Computed values

r2SCAN+rVV10 predicts that wurtzite Al0.67Sc0.33N with Ga on 8.33% of the cation sites (stress-free, one quasi-random Al28Sc16Ga4N48 cell) has a volume per cation site of 23.19 Å³, a c/a ratio of 1.537 and a mean internal parameter u of 0.3938. DFT-r2SCAN gives an O atom (bonded to 3 In and 1 Ga; 2.94 Å from the defect) at an O vacancy holding two H (charge 0; as two H on metals; the missing O was bonded to 1 In and 2 Ga; nearest metals Ga at 1.8 Å, In at 2.2 Å, Ga at 2.5 Å, Ga at 2.9 Å and Ga at 3.5 Å) in amorphous InGaO_x (In/Ga = 3/1) (remark: such values missed their lab check; a learned potential made the glass) a quadrupole coupling C_Q of ¹⁷O of 2.80 MHz and a field-gradient asymmetry η of 0.25. PBEsol on r2SCAN+rVV10 geometries gives a free-standing (010) film of 6 cation layers cut from monoclinic (P21/c) ZrO2 (with 4 H2O taken up on each face per 27 Å² cell) (remark: not checked against measurements) an energy relative to the bulk monoclinic (P21/c) phase and free H2O at 0 K of -305.7 meV per cation. a collision-limit estimate on ωB97M-V//PBE0-D3(BJ) predicts that the gas-phase reaction [InFCl2]2 → 2 InFCl2 (remark: not checked against measurements) has a log10 of an upper bound on the high-pressure rate constant in s⁻¹ (200 °C) of -2.1, a log10 of an upper bound on the high-pressure rate constant in s⁻¹ (300 °C) of 1.7 and a log10 of an upper bound on the high-pressure rate constant in s⁻¹ (400 °C) of 4.4. optB88-vdW//rev-vdW-DF2 gives AlH₂(N(CH₃)₂)(ads) → AlH(N(CH₃)₂)(ads) + H(ads) on Al₃Ta(110) (Al-terminated) (remark: the same calculation in rev-vdW-DF2 missed its lab check; the top lies below the separated reactants or products) an activation barrier from the adsorbed reactant of 0.52 eV and an energy of the transition state relative to the gas-phase reactant of -1.92 eV. DFT-r2SCAN gives an ordered alloy with Si on 1 of 2 Ge sites in Ge (space group Fd-3m) (neutral GeSi cell of symmetry F-43m, in shear on (111) along [11-2], other stresses relaxed) a volume change (at 21% shear strain) of -1.1 %, a volume change (at 24.5% shear strain) of -1.6 %, a volume change (at 28% shear strain) of -2.2 %, a volume change (at 31.5% shear strain) of -2.9 %, a volume change (at 35% shear strain) of -3.6 % and a volume change (at 38.5% shear strain) of -4.4 %. HSE06 (partly with r2SCAN force constants) + T-matrix predicts that Co on C's site in 4H-SiC (space group P63mc) (4H polytype, quasi-cubic (k) C site, charge -1, Co relaxed off the site, like an interstitial beside a vacancy) (remark: not checked against measurements; the defect's scattering is probably a little low; a weak resonance can come from the cell's size; from a small supercell, whose images affect the defect strongly) has a resonant phonon-scattering frequency of 5.2 THz. r2SCAN ΔSCF on r2SCAN+rVV10 geometries gives a surface Co atom (bonded to 7 Si, and to Co of the adsorbate; 0.7 Å below the adsorbate-free surface's top heavy atom) beside reacted Co(CO)3(NO) (split into C2CoNO3 (on Co and Si) and CO (on Co)) on clean Si-Co-Si trilayer-terminated CoSi₂(111) (at a coverage of 0.91/nm²) (remark: its lab check passed, but had no case like this; other products may be lower) a core-level Co 2p3/2 binding-energy shift (relative to the substrate's own line) of -0.22 eV, an initial-state part of the Co 2p3/2 shift (relative to the substrate's own line) of -0.14 eV and a final-state (screening) part of the Co 2p3/2 shift (relative to the substrate's own line) of -0.08 eV. r2SCAN+rVV10 predicts that a β-Ga₂O₃(100) slab in vacuum (6 cation layers, bulk space group C2/m) (2×1 slab supercell, top and bottom each binding 4 HF per 35 Å² cell, (hkl) in the 12.2 × 3.0 × 5.8 Å setting) (remark: not checked against measurements) has a mean Bader charge of O bound to 3 cations (at the surface) of -1.28 e, a mean bond length of H2O bound to 1 cation (at the surface) of 1.98 Å and a mean Bader charge of H2O bound to 1 cation (at the surface) of 0.10 e. r2SCAN+rVV10 on r2SCAN geometries gives mode I cleavage on (100) in Ru (space group Fm-3m, #225) (bulk interplanar distance at the cut d = 1.89 Å) (remark: not checked against measurements; r2SCAN probably overstates the clean faces' magnetism) a relaxed work of separation (both faces together, in the 1×1 cell) of 7.30 J/m², a rigid work of separation (both faces together, unrelaxed) of 7.60 J/m² and a peak traction (in rigid separation, estimated at r2SCAN's peak opening) of 45.9 GPa. r2SCAN+rVV10 gives an α-cristobalite SiO₂(101) surface carrying 4.9 fluorine atoms per nm² on which 3.7 oxygen atoms per nm² have then been exchanged for 2 F apiece (1.63 nm² slab cell) a shift of the vacuum level from the unmodified surface (against the potential deep in the slab) of 0.13 eV. r2SCAN+rVV10 on rescaled rev-vdW-DF2 geometries predicts that a single As-for-Si substitution 0.6 Å under the mixed Co–Si termination of CoSi(100) (remark: the same calculation in rev-vdW-DF2 missed its lab check on pure metals; the slab may have a lower magnetic state; the clean slab may be magnetic) has a substitution energy (As taken from gaseous AsH3 minus 3/2 H2, Si returned to solid Si) of -0.02 eV. HSE06 on r2SCAN geometries gives an O atom (bonded to 1 In and 2 Zn; 3.43 Å from the defect) at an O vacancy (charge 0; the missing O was bonded to 1 In, 1 Ga and 1 Zn; nearest metals In at 1.5 Å, Zn at 1.7 Å, Ga at 2.7 Å, Zn at 2.9 Å and Zn at 3.5 Å) in InGaZnO₄ (amorphous, low density, 4.75 g/cm³) (remark: such values missed their lab check; a learned potential made the glass; includes a lasting rearrangement of the glass; the sign means little, as η is near 1) a quadrupole coupling C_Q of ¹⁷O of 4.92 MHz. r2SCAN+rVV10 predicts that the reaction SiH2Cl2(g) → SiH2Cl* + Cl* (dissociative adsorption) at the two atoms of one dimer (bare Si and bare Si) on otherwise H-covered Si(001)-2×1 (2.36 nm² cell) (remark: not checked against measurements) has an adsorption energy before reaction (negative if bound) of -0.39 eV and a reaction energy (from the separated reactants to the product) of -2.42 eV. DD-PBE0 on r2SCAN geometries gives an additional ruthenium atom in the amorphous Ta₂O₅ matrix (charge state 0, averaged over cells) (remark: not checked against measurements; a learned potential made the glass) a barrier to migrate 10 Å from its lowest site of 2.21 eV. HISS gives vacant O site near the boundary between non-crystalline Al₂O₃ and non-crystalline InGa₃Zn₂O₈ (a-Al₂O₃ side, 3.1 Å from interface 2, site with 3 Al nearest neighbors) (remark: one site in one model; shallow levels aren't counted; a lower structure may be missing) a stable charge across the gap of amorphous InGa3Zn2O8 of 2 e. DFT-HSE06 predicts that the O-site N dopant in amorphous InGaZnO (In/Ga/Zn = 3/1/2) (O site with Ga–O = 1.80 Å and In–O = 2.07, 2.24 Å before defect formation, EF = E_CBM, chemical potentials from ½N₂ and ½O₂) (remark: a learned potential made the glass; not checked against measurements, and a related check on crystals missed; a single hole may be bound too weakly; one site in one model) has a formation energy (charge 0) of 4.62 eV. HSE06 (relaxed in HSE06) gives the N_O defect in a-In-Ga-O (In/Ga = 1/1) (parent site O, CN = 3: Ga (1.83 Å), In (2.09 Å), In (2.10 Å)) (remark: a learned potential made the glass; not checked against measurements, and a related check on crystals missed; the RPA puts such levels lower in energy; one site in one model; includes a lasting rearrangement of the glass) a transition level below conduction band (+1/-1) of 1.17 eV. rev-vdW-DF2 gives B diffusion into the Si-terminated C54-TiSi₂(111) surface (axes a < b < c, 1.5 B atoms/nm², from its most stable site up to 2.15 Å deep to that 2.15 to 4.3 Å deep) (remark: not checked against measurements; the clean surface is partly reconstructed) an overall barrier (without zero-point energy) of 1.41 eV, a zero-point correction to the barrier of -0.02 eV and a rate prefactor (300 °C) of 8.4e+12 s⁻¹. DD-PBE0 gives the O-site N dopant in amorphous InGaZnO (In/Ga/Zn = 5/1/3) (on O site, pre-defect bond distances to Ga/Zn/In = 1.79/1.88/2.10 Å) (remark: a learned potential made the glass; not checked against measurements, and a related check on crystals missed; one site in one model) a reaction energy of filling the O vacancy (negative if favourable) (from ½N2, charge 0 when empty and -1 when filled, Fermi level at the conduction band minimum) of 1.32 eV and a reaction energy of filling the O vacancy (negative if favourable) (from ½N2, charge +2 when empty and -1 when filled, Fermi level at the conduction band minimum) of 1.37 eV. DFT-r2SCAN predicts that the O-site N dopant in amorphous InGaZnO (In/Ga/Zn = 1/3/2) (fourfold O site in the pristine host, with Ga at 1.89 Å and Zn at 1.99, 1.99 and 2.00 Å) (remark: a learned potential made the glass; not checked against measurements, and a related check on crystals missed; the RPA puts such levels lower in energy; one site in one model) has a transition level below conduction band (+1/-1) of 0.73 eV. r2SCAN + Boltzmann transport with a constant mean free path gives TaRuTe4 (space group Pmn21) (r2SCAN structure, axes a < b < c) (remark: not checked against measurements; without dispersion, so weakly bound layers or chains may lie too far apart) a transverse orbital magnetoresistance Δρ/ρ (averaged over three axes, with field times mean free path at 100 T nm) of 2.9 %, a transverse orbital magnetoresistance Δρ/ρ (averaged over three axes, with field times mean free path at 1000 T nm) of 93 %, a longitudinal orbital magnetoresistance Δρ/ρ (averaged over three axes, with field times mean free path at 100 T nm) of 1.4 % and a longitudinal orbital magnetoresistance Δρ/ρ (averaged over three axes, with field times mean free path at 1000 T nm) of 23 %. r2SCAN-D4/SMD//B3LYP-D4 gives the aqueous cleavage of the Si-O bond of SiF3-OAs(OH)2 (a cluster model of arsenic-doped oxide) by HF with H3O⁺ (3 more waters included explicitly, 1 mol dm⁻³ etchant with its components already associated, proceeds associatively) (remark: this method missed its lab check) a Gibbs energy of the reactant complex relative to the separated reactants (25 °C) of 18.6 kJ/mol, a Gibbs energy of the first transition state relative to the separated reactants (Si-F forms and H transfer, 25 °C) of 27.9 kJ/mol, a Gibbs energy of the first intermediate relative to the separated reactants (adduct, 25 °C) of 4.0 kJ/mol, a Gibbs energy of the second transition state relative to the separated reactants (2 H transfers, 25 °C) of 11.2 kJ/mol, a Gibbs energy of the second intermediate relative to the separated reactants (adduct, 25 °C) of 14.4 kJ/mol and a Gibbs energy of the third transition state relative to the separated reactants (Si-O forms, 25 °C) of 25.3 kJ/mol. a collision-limit estimate on CCSD(T)//PBE0-D3(BJ) gives the gas-phase reaction SnF4(OMe2) → SnF4 + Me2O (remark: not checked against measurements) a log10 of an upper bound on the high-pressure rate constant in s⁻¹ (200 °C) of 7.8, a log10 of an upper bound on the high-pressure rate constant in s⁻¹ (300 °C) of 9.5 and a log10 of an upper bound on the high-pressure rate constant in s⁻¹ (400 °C) of 10.7. rev-vdW-DF2 predicts that the band of the torsion of OH bonded to Hf (mixed with the motion of the slab's own bonds; one mode per cell) at the reacting site before the step O-H* + Hf(OMe)4 → O-Hf(OMe)3* + MeOH on hydroxylated m-HfO₂(-111) surface (OH coverage: 2.3 nm⁻² terminal, 2.3 nm⁻² bridging) (1.3 nm² per periodic cell) (remark: not checked against measurements; less sure, as it couples to atoms that were held) has an infrared intensity (per cell, field normal to the surface) of 17 km/mol. optB88-vdW//rev-vdW-DF2 gives the elementary step CH₃C(CH₂)CH₂* + * → CH₃C(CH)CH₂* + H* on Mo(321) (remark: not checked against measurements) a reaction energy (each species adsorbed separately) of -0.25 eV. r2SCAN+rVV10 predicts that TaCl₅ on the (0001) face of hydroxylated hexagonal La₂O₃ with 10.0 OH/nm² (coverage 0.83 × 10¹⁴ cm⁻², molecular state) (remark: one of several forms of this termination; the surface is metastable, as it has a lower form; a bond of the surface opens) has a deformation energy of the surface of 2.42 eV, a deformation energy of the adsorbate of 1.74 eV, an interaction energy of the deformed adsorbate and surface of -8.32 eV, a nonlocal dispersion term of the adsorption energy of -0.56 eV, a zero-point energy change on adsorption of 0.01 eV and a highest harmonic wavenumber of the adsorbate of 357 cm-1. ωB97X-D3(BJ) predicts that gaseous Al(SiH3)2 (name: bis(silyl)aluminium) has a Al-Si distance (center to ligand) of 2.453 Å and a Si-Al-Si angle of 117 degrees. PBE0-D3(BJ) predicts that the gas-phase reaction Ti(NMe2)4(NH2Me) → Ti(NMe2)4 + MeNH2 (remark: not checked against measurements) has a bond dissociation enthalpy at 298 K of 20.0 kJ/mol and a reaction entropy at 298 K and 1 bar of 171 J/(mol K). RPBE//rev-vdW-DF2 gives atomic Al adsorbed on Al-terminated θ-CuAl2(001) precovered with 2.7 dmap per nm² (1.83 nm² cell, dmap: 1-dimethylamino-2-propoxide) (remark: the same calculation in rev-vdW-DF2 missed its lab check on clean surfaces; the surface itself rearranges; the search may have missed a lower arrangement of the layer) a formation energy (against Al(s)) of 0.30 eV. DFT-r2SCAN predicts that a threefold-coordinated Ge atom with one dangling bond and three Ge neighbours, near the interface between GeO₂ and Ge(001) (1.5 Å into the Ge from interface 2, total charge 0, reaction: Ge• + H2 → Ge-H + H) (remark: one path at one site in one model; the released atom ends up bonded, not free; not checked against measurements) has an energy of the initial state relative to the neutral dangling bond alone and H2 in the gas of 0.30 eV, an energy of the transition state relative to the neutral dangling bond alone and H2 in the gas of 1.61 eV and a reaction energy from separated reactants to separated products of 1.84 eV. scalar-relativistic r2SCAN predicts that the scandium–zirconium neutral-atom pair in isolation (lowest electronic state found, unrestricted calculation) has an expectation value of S² (0.25 Å apart) of 0.86, an expectation value of S² (0.3 Å apart) of 8.75, an expectation value of S² (0.35 Å apart) of 3.76, an expectation value of S² (0.4 Å apart) of 3.76, an expectation value of S² (0.45 Å apart) of 3.76 and an expectation value of S² (0.5 Å apart) of 0.77.